## Mg at the Σ5 (210)[001] symmetric tilt grain boundary in fcc Ir, substituting for Ir, 6.05 solute atoms per nm²
r²SCAN results
closest Mg-Ir approach: 2.81 angstrom
Mg solute Bader net charge: 1.64 e
expansion normal to the boundary relative to the clean boundary: 0.18 angstrom